Calculated properties

Ca₂Co(CN)₂ (Ibam) by DFT-r2SCAN => magnetisation 0.038 T, spin polarisation at Fermi level -14 %